| Crystal | Symmetry | System | Method | Remark | Result |
|---|---|---|---|---|---|
| monoclinic HfZr2VTe8 | C2/m | - | r2SCAN+rVV10 | - | average DOS within approximately ±0.4 eV of the Fermi level 0.368 states/eV per atom; spin polarization near the Fermi level 40.15 %; largest atomic spin magnetic moment 1.826 μ_B |
| trigonal NiSn4 | P3_121 | - | PBEsol | - | average DOS within approximately ±0.4 eV of the Fermi level 0.445 states/eV per atom; Hill-averaged shear modulus GH 25.94 GPa; VRH Young's modulus 69.46 GPa; elastic constant C11 103.2 GPa; elastic constant C12 58.05 GPa; elastic constant C13 51.18 GPa |
| hexagonal Y2HfScZn12 | P-6m2 | - | r2SCAN | - | average DOS within approximately ±0.4 eV of the Fermi level 0.411 states/eV per atom |
| AuCrTe2 | Cm | on the lattice of AgCrTe2 | r2SCAN | - | average DOS within approximately ±0.4 eV of the Fermi level 0.283 states/eV per atom; largest atomic spin magnetic moment 3.339 μ_B |
| AuPAs | P213 | - | WC | - | average DOS within approximately ±0.4 eV of the Fermi level 0.419 states/eV per atom |
| orthorhombic MnFe4Pt3Pd4 | Pmmm | strained +1.5% in shear between [100] and [010] | PBEsol | not the ground state | average DOS within approximately ±0.4 eV of the Fermi level 0.921 states/eV per atom; spin polarization near the Fermi level -39.49 %; largest atomic spin magnetic moment 3.601 μ_B; strain energy per atom 1.277 meV per atom; τ 1.946 GPa |
| orthorhombic Sc6IrCo5 | Cmmm | +3% [001] uniaxial strain | PBEsol | - | average DOS within approximately ±0.4 eV of the Fermi level 0.500 states/eV per atom; spin polarization near the Fermi level 5.58 %; largest atomic spin magnetic moment 0.350 μ_B; uniaxial stress (tension positive) 3.604 GPa |
| trigonal TiMo3S2Te6 | P3m1 | - | rSCAN | - | average DOS within approximately ±0.4 eV of the Fermi level 0.268 states/eV per atom |
| orthorhombic SrRuSe3 | Pnma | - | vdW-DF-cx | - | average DOS within approximately ±0.4 eV of the Fermi level 0.878 states/eV per atom |
| orthorhombic Zr10Cu4InGa | Cmmm | at p = 5 GPa | PBEsol | - | average DOS within approximately ±0.4 eV of the Fermi level 0.809 states/eV per atom |
| tetragonal MnNiZn6 | I4/mmm | at p = 12 GPa | r2SCAN+rVV10 | - | average DOS within approximately ±0.4 eV of the Fermi level 0.311 states/eV per atom; largest atomic spin magnetic moment 3.112 μ_B |
| Ni2Pd4Cu3Sn3 | P3m1 | on the lattice of Ni2Ag4Cu3Sn3 | LAK | - | average DOS within approximately ±0.4 eV of the Fermi level 0.516 states/eV per atom |